Calculated properties

PET-MAD-S 1.6 (machine-learned potential) predicts that Hf4CN3 [Cmmm] (+3% uniaxial strain along [100]) has a volume per atom of 12.0 Å^3/atom.
GGA-PBE gives MgZn5O6 [P31m] (-1.5% biaxial strain in the (0001) plane) a volume per atom of 12.2 Å^3/atom.